Simulation summary

Q: What does rev-vdW-DF2 give for CH2CHCHCO/Ru(0001)?
A: The ZPE change on adsorption is 0.03 eV, the total net Bader charge summed over the adsorbate atoms is -0.76 e, the ΔΦ (after minus before adsorption) at one adsorbate per 1.02 nm² is -0.40 eV and the highest adsorbate normal-mode frequency (harmonic approximation) is 3081 cm⁻¹.

Task: estimate the rev-vdW-DF2 result for CHCOH/Co(0001).
Answer: ZPE change on adsorption 0.06 eV, total net Bader charge summed over the adsorbate atoms -0.67 e, ΔΦ (after minus before adsorption) at one adsorbate per 0.85 nm² -0.21 eV and highest adsorbate normal-mode frequency (harmonic approximation) 3559 cm⁻¹